DFT results

We ran PET-OMat-S (machine-learned potential) on Sc4GaN5 [R-3m, #166] and found that its c44 is 87.88 GPa, its polycrystalline Poisson's ratio ν (Hill average) is 0.269, its speed of sound (longitudinal, polycrystalline) is 8.481 km s⁻¹, its polycrystalline transverse sound velocity is 4.767 km s⁻¹ and its Debye temperature from elastic constants is 706.1 K.
We ran DFT-PBE on Ti2ZrHfSi4 [Pm, #6] (-1.5% axial strain in the [001] direction) and found that its longest Hf–X distance (X = first-shell neighbor) is 2.818 Å and its mean transverse normal strain is 0.431 %.
When PbCdO2 [P21/m, #11] is calculated with HSE06@PBE, the computed E_gap is 1.68 eV.
When Zn3CdSe4 [P-43m, #215] is calculated with DFT-PBEsol, the conduction-band effective mass is 0.08 m0.
We ran PW91 on Cs4PbCl6 [R-3c] and found that its V/N is 39.8 A^3/atom.
When AlB3N4 [C2/m, #12] is calculated with r2SCAN+D3(BJ), the unit-cell parameter a is 27.03 Å, the unit-cell edge length b is 2.613 Å, the lattice constant c is 4.455 Å, the crystallographic density Dx is 2.448 g/cm3, the mean NN distance is 1.493 Å and the β (conventional cell) is 95.36 °.
We ran DFT-PBEsol on Al2Ga2In3As7 [R3m, #160] (-0.5% isotropic strain within the (0001) plane) and found that its lattice strain Δd/d0 of the (0001) planes is 0.279 %.
When TaSi [Cmmm, #65] is calculated with DFT-PBE (remark: without LO-TO splitting), the highest Γ-point phonon frequency is 381 cm-1.
We ran DFT-PBE on AgMo2KC2 [P-6m2, #187] (-1.5% axial strain in the [0001] direction) and found that its unit-cell parameter a is 3.166 Å, its lattice constant c is 10.80 Å, its crystallographic density Dx is 6.431 g/cm3, its mean NN distance is 2.315 Å, its shortest bond length from K to its first coordination sphere is 2.885 Å and its longest K–X distance (X = first-shell neighbor) is 3.166 Å.
When Ni2GeSi [P21/m] is calculated with DFT-PBEsol, the shortest bond length from Si to its first coordination sphere is 2.265 Å and the longest Si–X distance (X = first-shell neighbor) is 2.384 Å.
When Al2LuLaO6 [I-42m, #121] (+3.6% axial strain in the [001] direction) is calculated with PBE+D3(BJ), the computed direct band gap is 3.590 eV.
When Ni5Pt2IrSi8 [Pm, #6] is calculated with PET-MAD-S 1.6 (machine-learned potential), the V/N is 13.0 A^3/atom.